the gas-phase dissociation Se2 → Se + Se, parent molecule: diselenium by B2GP-PLYP-D3(BJ)//ωB97X-D3(BJ) (remark: not checked against measurements) -> D_0 3.33 eV
gas-phase dissociation SnMeI2 → SnMeI + I by ωB97M-V//ωB97X-D3(BJ) (remark: not checked against measurements) -> D_0 1.35 eV
the gas-phase dissociation FeBr2(CO)2 → FeBr(CO)2 + Br by B2GP-PLYP-D3(BJ)//ωB97X-D3(BJ) (remark: not checked against measurements; a ground state's spin is unsure; spin-contaminated) -> D_0 2.75 eV
gas-phase dissociation IrMeCl2 → IrCl2 + CH3 by CCSD(T)//ωB97X-D3(BJ) (remark: not checked against measurements) -> D_0 2.35 eV
unimolecular decomposition of SiHCl2(g) to SiHCl(g) and Cl(g) by CCSD(T)//ωB97X-D3(BJ) (remark: not checked against measurements) -> D_0 3.29 eV
unimolecular decomposition of SiHCl3(g) to SiHCl2(g) and Cl(g) by PBE0-D3(BJ)//ωB97X-D3(BJ) (remark: not checked against measurements) -> D_0 4.61 eV
the gas-phase dissociation Si(O)MeF → SiMeF + O by B2GP-PLYP-D3(BJ)//ωB97X-D3(BJ) (remark: not checked against measurements) -> D_0 6.23 eV
unimolecular decomposition of GaOBr(g) to GaO(g) and Br(g) by r2SCAN-D4//ωB97X-D3(BJ) (remark: not checked against measurements) -> D_0 3.19 eV
gas-phase dissociation GaMe(AsH3) → GaMe + AsH3 by ωB97M-V//ωB97X-D3(BJ) (remark: not checked against measurements) -> D_0 0.08 eV
gas-phase dissociation LaCl3(OMe2) → LaCl3 + Me2O by PBE0-D3(BJ)//ωB97X-D3(BJ) (remark: not checked against measurements) -> D_0 1.16 eV
reaction TaF(NH2)(g) → TaF(g) + NH2(g) by ωB97M-V//ωB97X-D3(BJ) (remark: not checked against measurements; a ground state's spin is unsure) -> D_0 4.49 eV
the gas-phase dissociation SiMe2(NEtMe) → SiMe(NEtMe) + CH3 by PBE0-D3(BJ)//ωB97X-D3(BJ) (remark: not checked against measurements) -> D_0 2.17 eV
unimolecular decomposition of CoH(CO)2(g) to Co(CO)2(g) and H(g) by PBE0-D3(BJ)//ωB97X-D3(BJ) (remark: not checked against measurements; the double hybrid and the other functionals disagree) -> D_0 2.16 eV
unimolecular decomposition of SFBr(g) to SBr(g) and F(g) by ωB97M-V//ωB97X-D3(BJ) (remark: not checked against measurements) -> D_0 3.50 eV
gas-phase dissociation GeMe3Et → GeMe3 + C2H5 by B2GP-PLYP-D3(BJ)//ωB97X-D3(BJ) (remark: not checked against measurements) -> D_0 3.25 eV
reaction WCl(OH)(g) → WCl(g) + OH(g) by B2GP-PLYP-D3(BJ)//ωB97X-D3(BJ) (remark: not checked against measurements; a ground state's spin is unsure) -> D_0 5.27 eV
gas-phase dissociation HfCpF3 → HfF3 + Cp by PBE0-D3(BJ)//ωB97X-D3(BJ) (remark: not checked against measurements) -> D_0 4.26 eV
gas-phase dissociation GaMe2(OMe) → GaMe2 + OCH3 by CCSD(T)//ωB97X-D3(BJ) (remark: not checked against measurements) -> D_0 4.22 eV
the gas-phase dissociation SiMeI2 → SiI2 + CH3 by CCSD(T)//ωB97X-D3(BJ) (remark: not checked against measurements) -> D_0 2.08 eV
unimolecular decomposition of RhF(CO)3(g) to Rh(CO)3(g) and F(g) by B2GP-PLYP-D3(BJ)//ωB97X-D3(BJ) (remark: not checked against measurements) -> D_0 4.19 eV
the gas-phase dissociation InOBr → InBr + O by PBE0-D3(BJ)//ωB97X-D3(BJ) (remark: not checked against measurements) -> D_0 2.11 eV
reaction Ru(CO)4(OH2)(g) → Ru(CO)4(g) + H2O(g) by PBE0-D3(BJ)//ωB97X-D3(BJ) (remark: not checked against measurements) -> D_0 0.27 eV
the gas-phase dissociation CuHCl → CuCl + H by ωB97M-V//ωB97X-D3(BJ) (remark: not checked against measurements; the double hybrid and the other functionals disagree) -> D_0 1.47 eV
unimolecular decomposition of FeOCl(g) to FeCl(g) and O(g) by CCSD(T)//ωB97X-D3(BJ) (remark: not checked against measurements; some of this molecule's thresholds have a large triples correction; a ground state's spin is unsure) -> D_0 4.80 eV
the gas-phase dissociation Sn(iPr) → Sn + iPr by CCSD(T)//ωB97X-D3(BJ) (remark: not checked against measurements; an atom's spin-orbit lowering may be too small) -> D_0 1.89 eV
unimolecular decomposition of CHFClBr(g) to CHFCl(g) and Br(g) by B2GP-PLYP-D3(BJ)//ωB97X-D3(BJ) (remark: not checked against measurements) -> D_0 2.65 eV
the gas-phase dissociation 1-C6H12 → nPr + allyl, parent molecule: 1-hexene, allyl: allyl radical by r2SCAN-D4//ωB97X-D3(BJ) (remark: not checked against measurements) -> D_0 2.66 eV
unimolecular decomposition of GeH3(NH2)(g) to GeH2(NH2)(g) and H(g) by PBE0-D3(BJ)//ωB97X-D3(BJ) (remark: not checked against measurements) -> D_0 3.28 eV
gas-phase dissociation ZnCpCl → ZnCl + Cp by r2SCAN-D4//ωB97X-D3(BJ) (remark: not checked against measurements) -> D_0 2.74 eV
unimolecular decomposition of AlH3(AsH3)(g) to AlH2(AsH3)(g) and H(g) by ωB97M-V//ωB97X-D3(BJ) (remark: not checked against measurements) -> D_0 3.68 eV
unimolecular decomposition of BBr2(SH)(g) to BBr(SH)(g) and Br(g) by CCSD(T)//ωB97X-D3(BJ) (remark: not checked against measurements) -> D_0 4.18 eV
the gas-phase dissociation InH2Me → InHMe + H by PBE0-D3(BJ)//ωB97X-D3(BJ) (remark: not checked against measurements) -> D_0 2.90 eV